First-principles data

Formula	Case	Functional	Remark	Result
β-Si3N4	C–vacancy complex (CSi–VN), charge -2, spin 1/2, on the N site with 3 Si at a mean 1.74 Å, about C1 symmetry	hybrid DFT (HSE06)	-	total carbon spin population 0.70 electrons; total nitrogen spin population 0.19 electrons; total silicon spin population 0.12 electrons
gas-phase reaction W(NtBu)2(NMe2)2 + NH3 → W(NtBu)2(NH2)(NMe2) + HNMe2	-	PBE0-D3(BJ)	-	magnitude of the imaginary vibrational frequency at the first-order saddle point 1231 cm-1; internuclear distance of the partially broken N-H bond in the activated complex 1.271 angstrom; internuclear distance of the partially broken W-N bond in the activated complex 2.226 angstrom; TS N-H bond distance (bond being made) 1.293 angstrom; TS W-N bond distance (bond being made) 2.237 angstrom
Si(110) slab with one H adsorbed on each Si atom of the top layer	reaction Si-H* + SiH4 → Si-SiH3* + H2, 1.25 nm² cell	r2SCAN+rVV10	not checked against measurements	reaction energy to the adsorbed products, relative to the separated reactants -0.11 eV; overall reaction energy, separated reactants to separated products -0.07 eV; desorption energy E_des of the gas-phase product 0.04 eV
a-In–Ga–Zn–O with cation ratio In:Ga:Zn = 3:1:2	O atom (bonded to 3 In; 3.53 Å from the defect) at an O vacancy (charge 0; the missing O was bonded to 1 In, 1 Ga and 2 Zn; nearest metals Ga at 1.8 Å, Zn at 1.9 Å, Zn at 2.4 Å, In at 2.5 Å and In at 3.4 Å)	DFT (r2SCAN)	such values missed their lab check; a learned potential made the glass	electric quadrupole coupling constant C_Q of the O-17 nucleus 4.61 MHz; asymmetry parameter η of the electric field gradient tensor 0.48
Cu at the Σ3 (112)[1-10] coherent twin boundary in bcc Mo	substituting for Mo, 8.22 solute atoms per nm²	r2SCAN + Landauer transport	this method missed its lab check on pure metals' clean boundaries; may not be converged	added area-specific resistance vs. the undoped boundary 0.203 fΩ m²; Sharvin-corrected specific resistance 0.863 fΩ m²; 1 − T̄ (T̄ = mean electron transmission probability) 50.9 %; conductance per area from the Landauer formula 0.5893 ×10¹⁵ S/m²
reaction acac* → CH3C(CH)O* + CH3CO* on Cu(111)	acac: acetylacetonate	harmonic transition-state theory on RPBE//rev-vdW-DF2	-	log10(kf/s⁻¹) at 200 °C -3.1; log10(kf/s⁻¹) at 300 °C -0.4; log10(kf/s⁻¹) at 400 °C 1.4; log10 of the reverse reaction rate per site in s⁻¹ at unit coverages and 300 °C 7.6
diamond-cubic Ge	substitutional Cu atom (CuGe), net spin 2 μB at charge -1 and 1 μB at charge -2	DD-r2SCAN	the spin is unsure; depends on the cell's size; such values missed their lab check	PL FWHM (0 K, electron capture, initial charge -1) 0.06 eV; PL band width W(0 K) for hole capture by the -2 state 0.04 eV
a-In–Ga–Zn–O with cation ratio In:Ga:Zn = 4:2:3	O atom (bonded to 1 In and 2 Zn at 1.86 to 2.06 Å), defect-free, quenched sample 3	DFT (r2SCAN)	such values missed their lab check; a learned potential made the glass; the sign means little, as η is near 1	electric quadrupole coupling constant C_Q of the O-17 nucleus -3.50 MHz; asymmetry parameter η of the electric field gradient tensor 0.97
Al2O3 (amorphous, 7.2 surface OH per nm²)	N atom (in C10H31N5Ta; bonded to 2 C and Ta; one of 4 alike) of reacted Ta(NMe2)5 (turned into C10H31N5Ta (with H from the slab, on O)), coverage 0.45 per nm²	HSE06 ΔSCF on r2SCAN+rVV10 geometries	its lab check passed, but had no case like this; one small patch, and a learned potential made the glass; the surface is metastable, as it has a lower form; other products may be lower	N 1s binding energy (referenced to the vacuum level of the adsorbate-free surface, calibrated to one measured line) 402.95 eV
amorphous InGaZnO4	O atom (bonded to 1 In and 2 Ga; 2.46 Å from the defect) at an O vacancy holding one H (charge +1; as H on metal; the missing O was bonded to 3 In and 1 Ga; nearest metals In at 2.2 Å, Ga at 2.3 Å, In at 2.3 Å, In at 2.7 Å and Ga at 3.6 Å)	HSE06 on r2SCAN geometries	such values missed their lab check; a learned potential made the glass	electric quadrupole coupling constant C_Q of the O-17 nucleus 4.68 MHz
gaseous LaCl2(NMe2)	name: dichloro(dimethylamido)lanthanum	CCSD(T)//ωB97X-D3(BJ)	not checked against measurements	first vertical ionization energy 8.53 eV; adiabatic ionization energy 7.71 eV; vertical EA 0.89 eV; EA_adiab 1.02 eV; VDE of the anion 1.12 eV
O vacancy holding one H in amorphous In-Zn oxide (In:Zn = 2:1)	-	DD-PBE0	a learned potential made the glass; not checked against measurements; leaves out sites that trap nothing; some of its traps are shallow in r2SCAN, and may ionise in a larger cell	spread (1σ) of the +1/-1 defect transition level over sites 0.34 eV; SD of the (+1/-1) CTL over sites, with any downhill hop taken in both charge states 0.32 eV